Calculated properties

Calculations on ordered In₀.₅Al₀.₅N (R3̄m) (+3.6% (0001) biaxial strain) with GLLB-SC yield a calculated band gap of 2.43 eV. In the lab, In0.5Al0.5N (alloy, wurtzite, P63mc) shows an optical gap of 2.56 eV (film, sputtered on sapphire, degenerate n-type 10^20-10^21 cm-3, Burstein-Moss shifted).
Calculations on Sc₉HfZr₂ (Immm) with r²SCAN+SOC yield a calculated band gap of 0.00 eV.
Calculations on Ga₅PAs₃Sb (R3m) with HSE12s yield a calculated band gap of 0.50 eV.
Calculations on Cd₂HgSnS₄ (Pmm2) with r²SCAN0+SOC yield a calculated band gap of 2.28 eV.
With LDA, we obtain for Sc2CuPd (Fm-3m) a calculated band gap of 0.00 eV.
Calculations on La₂AgCu₃ (Pmm2) with SCAN+rVV10 yield a calculated band gap of 0.00 eV.
With HSE06, we obtain for CsSrTlCl6 (P312) a calculated band gap of 3.84 eV.
Calculations on Co₃Ga₂Ge (Cmmm) with HSE06 yield a calculated band gap of 0.00 eV.
With HISS+SOC, we obtain for CsRb₂AuC₄N₄ (Cc) (remark: doubtful: the cell isn't fully relaxed) a calculated band gap of 5.84 eV.
Calculations on InGa₄P₂As₃ (R3m) (+2.4% biaxial (0001) strain at constant perpendicular cell length) with PBEsol+D3(BJ) yield a calculated band gap of 0.20 eV.
Calculations on NiCoS2 (P-4m2) (+1.5% uniaxial strain along [100]) with rVV10 yield a calculated band gap of 0.00 eV.
With HSE06, we obtain for LiTlC (F4̄3m) a calculated band gap of 0.00 eV.
With HSE06, we obtain for BaRh₂B₂ (I4/mmm) a calculated band gap of 0.00 eV.
Calculations on LuIn₂AuO₆ (P1̄) with optB88-vdW yield a calculated band gap of 1.45 eV.
With HISS, we obtain for ZrCuIn (P6₃/mmc) (fixed ZrAuIn cell) a calculated band gap of 0.00 eV.
Calculations on Pt₅Pd (P4/mmm) with PBEsol yield a calculated band gap of 0.00 eV.